Crystal; Symmetry; Functional; Result
RbTiIBr4; C2/m; r2SCAN+rVV10; "energy above hull 82 meV/atom; cohesive energy 3.28 eV/atom; density 3.55 g/cm³; formation energy with spin-orbit coupling -1.402 eV/atom"
Ir1 Na3 O4; Cmmm; r²SCAN; sizes of spin moments (with spin-orbit coupling, Ir) 0.72 μB
BaCuInSe3; Cmcm; r2SCAN+rVV10; "electron density of states mass 0.14 m_e; effective density of conduction states at 300 K 1.3e+18 per cm³; distance to the next conduction band 1.28 eV; hole mass 1.4 m_e; hole density of states mass 2.7 m_e; effective density of valence states at 300 K 1.1e+20 per cm³"
As3 Ge2 Si1; C2/m; r2SCAN+rVV10; "mean Bader basin volume (Ge) 19.6 Å³; mean Bader basin volume (Si) 15.3 Å³; mean Bader basin volume (As) 28.6 Å³"
Cu1 Mg1 Sr1 Zn2; Imm2; r²SCAN; "nearest neighbours (Cu–Zn) 2.52 Å; nearest neighbours (Mg–Cu) 2.63 Å; nearest neighbours (Sr–Cu) 3.25 Å"
WMo6; I4/mmm; r²SCAN; bulk modulus 280 GPa
La1 Mg2 Pd2; I4/mmm; r²SCAN; "permittivity at 633 nm (ε1) -9.5; permittivity at 633 nm (ε2) 10"
Ag3 Nb1 S2 Se2; Cmm2; r2SCAN+rVV10; mean electron effective mass 1.40 m_e
K2CrVN4; I-4; r²SCAN; "site moments (Cr) 0.75 μB; site moments (V) 0.32 μB; site moments (N) -0.09 μB"
Ag3 Se4 Ta1; P-43m; r2SCAN+rVV10 shifted to the HSE06 gap; "direct absorption at 589 nm 0.00 per μm; efficiency of an ideal solar cell 0.5 μm thick by direct absorption 3.9 %"
Cl6 Cs1 Pb1 Sc1; P312; r2SCAN+rVV10; "quadrupole coupling size (Cl) 10.1 MHz; highest NQR line (Cl) 5.35 MHz"
Ni2 Sn1 Zn1; Fm-3m; r²SCAN; "plasma frequency 7.10 eV; rms Fermi velocity 7.86 ×10⁵ m/s; resistivity times mean free path 7.73 ×10⁻¹⁶ Ω m²"
B2 Fe5 Ge1 Hf2; P4/mbm; r²SCAN; "electrons per atom (filled shells, Ge 4p) 3.1; band centre from the Fermi level (filled shells, Ge 4p) -4.01 eV; electrons per atom (filled shells, B 2p) 2.7; band centre from the Fermi level (filled shells, B 2p) -3.94 eV"
O24 Sb3 V7; P1; r2SCAN+U; "effective density of valence states at 300 K 9.6e+20 per cm³; distance to the next valence band of its spin 0.01 eV; distance to the valence top of the other spin 1.77 eV"
Ir5 Ti1 Y4; P4/mmm; r²SCAN; "reflectance (450 nm) 41 %; reflectance (550 nm) 48 %; reflectance (633 nm) 56 %; reflectance (650 nm) 57 %"
Ag4 Pd3; Immm; r²SCAN; nearest neighbours (Pd–Ag) 2.83 Å